Calculated properties

At the r2SCAN-D4//ωB97X-D3(BJ) level, the gas-phase ligand exchange MoH2(EtCp)2 + AlH3 → MoH3(EtCp) + AlH2(EtCp) (remark: not checked against measurements) shows a ΔHTS (298 K, singlet, step 1 of 2, vs. separated reactants) of 67.5 kJ/mol.

At the ωB97M-V//ωB97X-D3(BJ) level, the ligand redistribution BBr3(g) + TiCl4(g) → BBr2Cl(g) + TiBrCl3(g) (remark: not checked against measurements) shows a ΔHTS (298 K, singlet, step 1 of 2, vs. separated reactants) of 33.5 kJ/mol.

According to PW6B95-D3(BJ)//ωB97X-D3(BJ), the gas-phase ligand exchange Ir(acac)(cod) + Al(CH3)3 → Ir(CH3)(cod) + Al(acac)(CH3)2 (acac: acetylacetonate, cod: 1,5-cyclooctadiene) (remark: not checked against measurements; a lower saddle may exist) has a ΔHTS (298 K, singlet, step 1 of 2, vs. separated reactants) of -53.0 kJ/mol.

According to ωB97M-V//ωB97X-D3(BJ), the gas-phase reaction of Pt(CH3)2(cod) with SiH2Cl2 giving Pt(SiHCl2)(CH3)(cod) and CH4 (cod: 1,5-cyclooctadiene) (remark: not checked against measurements) has a ΔHTS (298 K, singlet, step 1 of 2, vs. separated reactants) of 44.2 kJ/mol.

At the CCSD(T)//ωB97X-D3(BJ) level, the vapor-phase conversion of IrCl3 into IrH(SiHCl2)Cl3 via SiH2Cl2 oxidative addition (remark: the same calculation in ωB97M-V missed its lab check on activation energies; strong spin-orbit coupling is left out; its basis overbinds saddles with such heavy atoms, so the barrier is probably too low) shows a ΔHTS (T = 298 K, triplet, step 2/2, rel. to separated reactants) of -57.9 kJ/mol.

At the r2SCAN-D4//ωB97X-D3(BJ) level, the gas-phase oxygen transfer Cu(hfac) + N2O → CuO(hfac) + N2 (hfac: hexafluoroacetylacetonate) (remark: the same calculation in ωB97M-V missed its lab check on activation energies; DFT didn't confirm the whole path; a far lower saddle may exist) shows a ΔHTS (T = 298 K, triplet, step 2/2, rel. to separated reactants) of 65.8 kJ/mol.

At the r2SCAN-D4//ωB97X-D3(BJ) level, the ligand redistribution PtF6(g) + In(CH3)3(g) → Pt(CH3)F5(g) + In(CH3)2F(g) (remark: not checked against measurements; one step's saddle wasn't found in DFT; strong spin-orbit coupling is left out) shows a ΔHTS (T = 298 K, triplet, step 2/2, rel. to separated reactants) of -269.6 kJ/mol.

According to ωB97M-V//ωB97X-D3(BJ), the ligand redistribution Co(CH2CHCH2)(CO)3(g) + BCl3(g) → CoCl(CO)3(g) + BCl2CH2CHCH2(g) (remark: not checked against measurements; part of the path wasn't followed, so the barrier may be higher) has a ΔHTS (298 K, singlet, step 1 of 2, vs. separated reactants) of 63.6 kJ/mol.

At the PW6B95-D3(BJ)//ωB97X-D3(BJ) level, the gas-phase insertion NbF5 + GeH2 → Nb(GeH2F)F4 (remark: the same calculation in ωB97M-V missed its lab check on activation energies) shows a ΔHTS (298 K, singlet, step 2 of 2, vs. separated reactants) of -72.1 kJ/mol.

At the r2SCAN-D4//ωB97X-D3(BJ) level, the gas-phase protolysis MoCp2Cl2 + N2H4 → Mo(NH2NH)Cp2Cl + HCl (remark: the same calculation in ωB97M-V missed its lab check on activation energies) shows a ΔHTS (298 K, singlet, step 1 of 2, vs. separated reactants) of 88.3 kJ/mol.

According to r2SCAN-D4//ωB97X-D3(BJ), the gas-phase oxidative addition TaHCp2 + GeH4 → TaH2(GeH3)Cp2 (remark: the same calculation in ωB97M-V missed its lab check on activation energies; DFT didn't confirm the whole path; strong spin-orbit coupling is left out) has a ΔHTS (T = 298 K, triplet, step 1/2, rel. to separated reactants) of 83.3 kJ/mol.

At the r2SCAN-D4//ωB97X-D3(BJ) level, the gas-phase protolysis PtH(CH3)(cod) + H2 → PtH2(cod) + CH4 (cod: 1,5-cyclooctadiene) (remark: the same calculation in ωB97M-V missed its lab check on activation energies) shows a ΔHTS (298 K, singlet, step 1 of 2, vs. separated reactants) of 73.8 kJ/mol.

According to r2SCAN-D4//ωB97X-D3(BJ), the ligand redistribution Hf(C2H5)Cl3(g) + Zn(C2H5)2(g) → Hf(C2H5)2Cl2(g) + Zn(C2H5)Cl(g) (remark: not checked against measurements; the saddle lies below the separated products; a lower saddle may exist; part of the path wasn't followed, so the barrier may be higher) has an enthalpy of the singlet transition state relative to the separated reactants at 298 K of -2.0 kJ/mol.

At the r2SCAN-D4//ωB97X-D3(BJ) level, the gas-phase conversion of Rh(NH2)2Cl to Rh(NH2)3 via protonolysis by NH3 with release of HCl (remark: the same calculation in ωB97M-V missed its lab check on activation energies; DFT didn't confirm the whole path; the saddle lies below the separated products; part of the path wasn't followed, so the barrier may be higher) shows an enthalpy of the singlet transition state relative to the separated reactants at 298 K of 32.3 kJ/mol.

According to r2SCAN-D4//ωB97X-D3(BJ), the ligand redistribution Co(CH2CHCH2)(CO)3(g) + Al(C2H5)3(g) → Co(C2H5)(CO)3(g) + Al(CH2CHCH2)(C2H5)2(g) (remark: not checked against measurements; a lower saddle may exist) has a ΔHTS (298 K, singlet, step 1 of 2, vs. separated reactants) of 67.3 kJ/mol.

At the ωB97M-V//ωB97X-D3(BJ) level, the gas-phase protolysis Ru(Me-amd)2(CO)2 + HI → Ru(Me-amd)I(CO)2 + HMe-amd (HMe-amd: N,N'-dimethylacetamidine, Me-amd: N,N'-dimethylacetamidinate) (remark: this method missed its lab check on activation energies) shows a ΔHTS (298 K, singlet, step 2 of 2, vs. separated reactants) of -44.9 kJ/mol.

At the ωB97M-V//ωB97X-D3(BJ) level, the gas-phase ligand exchange TaH3Cp2 + AlH3 → TaH4Cp + AlH2Cp (remark: not checked against measurements; part of the path wasn't followed, so the barrier may be higher) shows a ΔHTS (298 K, singlet, step 1 of 2, vs. separated reactants) of 37.1 kJ/mol.

According to PBE0-D3(BJ)//ωB97X-D3(BJ), the ligand redistribution TiF4(g) + SnCl4(g) → TiClF3(g) + SnCl3F(g) (remark: not checked against measurements) has a ΔHTS (298 K, singlet, step 1 of 2, vs. separated reactants) of 31.8 kJ/mol.

According to CCSD(T)//ωB97X-D3(BJ) (ωB97X-V for some structures), vapor-phase SiF2 insertion into a bond of RuCl2(CO)3 producing Ru(SiClF2)Cl(CO)3 (remark: the same calculation in ωB97M-V missed its lab check on activation energies; part of the path wasn't followed, so the barrier may be higher; its basis overbinds saddles with such heavy atoms, so the barrier is probably too low) has a ΔHTS (298 K, singlet, step 2 of 2, vs. separated reactants) of -228.9 kJ/mol.

According to PW6B95-D3(BJ)//ωB97X-D3(BJ), the gas-phase protolysis Ru(C2H5)Cp(CO)2 + H2O2 → Ru(OOH)Cp(CO)2 + C2H6 (remark: the same calculation in ωB97M-V missed its lab check on activation energies) has a ΔHTS (298 K, singlet, step 2 of 2, vs. separated reactants) of 54.5 kJ/mol.

According to ωB97M-V//ωB97X-D3(BJ), the gas-phase silylation Ir(cod)Cp + SiH4 → Ir(SiH3)(cod) + CpH (cod: 1,5-cyclooctadiene) (remark: not checked against measurements; a lower saddle may exist) has a ΔHTS (298 K, singlet, step 1 of 2, vs. separated reactants) of 104.2 kJ/mol.

At the r2SCAN-D4//ωB97X-D3(BJ) level, the gas-phase reaction CoCp(CO)2 + SiF(OSiH3)3 → CoF(CO)2 + Si(OSiH3)3(cyclo[CHCHCHCHCH]) (second reactant: a molecular model of a fluoride; surface modeled: silica) (remark: not checked against measurements; another of the model's groups binds in the highest saddle, which may lie too low) shows a ΔHTS (T = 298 K, triplet, step 1/2, rel. to separated reactants) of 199.6 kJ/mol.

At the r2SCAN-D4//ωB97X-D3(BJ) level, the gas-phase ligand exchange NiCp(NO) + Al(CH3)3 → Ni(CH3)(NO) + Al(CH3)2Cp (remark: not checked against measurements; spin-contaminated) shows a ΔHTS (298 K, singlet, step 1 of 2, vs. separated reactants) of 11.4 kJ/mol.

At the ωB97M-V//ωB97X-D3(BJ) level, the gas-phase silylation RhCl(PF3)2 + SiHCl3 → Rh(SiCl3)(PF3)2 + HCl (remark: not checked against measurements) shows a ΔHTS (298 K, singlet, step 1 of 2, vs. separated reactants) of -58.4 kJ/mol.